r2SCAN gives the (043) surface of Ga2TiO5 [Cmcm] a surface formation energy of 1.00 J/m².

r2SCAN predicts that the (100) surface of GaAlP2 [P-4m2] has a surface formation energy of 0.98 J/m².

r2SCAN predicts that the CaCu5-type Ni5Y (10-10) surface has a surface formation energy of 2.08 J/m².

r2SCAN gives the Ga5Ta6 (10-11) surface [P63/mmc, No. 194] a surface formation energy of 2.14 J/m².

r2SCAN gives the (40-3) surface of Fe8Co2Si [C2/m] a surface formation energy of 2.45 J/m².

r2SCAN predicts that the (100) surface of Cu(BF4)F [C2/c] has a surface formation energy of 0.19 J/m².

r2SCAN+rVV10 gives the Hg2GeSiSb4 (112) surface [I-4, No. 82] a surface formation energy of 0.55 J/m².

r2SCAN predicts that the (100) surface of Ba2TiSi2O8 [P4bm] has a surface formation energy of 1.11 J/m².

PBEsol gives the SnV8 (10-11) surface [R-3, No. 148] a surface formation energy of 2.34 J/m².

r2SCAN predicts that the (310) surface of PtSnO4 [I41md] (remark: may be polar) has a surface formation energy of 1.78 J/m².

r2SCAN predicts that the (114) surface of CaPbTe2 [P4/mmm] has a surface formation energy of 0.38 J/m².

r2SCAN predicts that the Mn3Fe3P4O16 (101) surface [P21, No. 4] has a surface formation energy of 0.82 J/m².

r2SCAN predicts that the Al2Zn4Sr3 (40-1) surface [C2/m, No. 12] has a surface formation energy of 0.73 J/m².

r2SCAN predicts that the RhTiSi (210) surface [Pnma, No. 62] has a surface formation energy of 2.14 J/m².

r2SCAN+rVV10 gives the Ta2Te3 (20-1) surface [C2/m, No. 12] a surface formation energy of 0.19 J/m².

r2SCAN gives a (10-11) slab of Mn3TeO6 (manganese orthotellurate) [R-3, No. 148] a surface formation energy of 0.69 J/m².

r2SCAN+rVV10 predicts that the AlI3Cl4 (110) surface [Pmn21, No. 31] (remark: perhaps lowered by a distortion) has a surface formation energy of 0.08 J/m².

r2SCAN gives the Pd5MgTe (001) surface [P4/mmm, No. 123] a surface formation energy of 1.04 J/m².

r2SCAN predicts that the Zn2Zr3O (100) surface [P4132, No. 213] has a surface formation energy of 1.75 J/m².

r2SCAN gives the TaGeSi (11-20) surface [P3212, No. 153] a surface formation energy of 1.91 J/m².

r2SCAN gives the RhFe3 (111) surface [P4/mmm, No. 123] a surface formation energy of 2.41 J/m².

r2SCAN gives the ScBiCa2O6 (11-3) surface [P21/c, No. 14] a surface formation energy of 1.30 J/m².

r2SCAN predicts that the Mg3Se2S (310) surface [Cmc21, No. 36] has a surface formation energy of 0.54 J/m².

r2SCAN+rVV10 predicts that the chalcopyrite zinc tin arsenide (213) surface has a surface formation energy of 0.92 J/m².